Computed values

At the r2SCAN level, Sc<sub>2</sub>Pt<sub>2</sub>SnTe (space group I-42d) shows a density of 9.29 g/cm³, an energy above competing phases of -22 meV/atom and a cohesive energy of 5.36 eV/atom.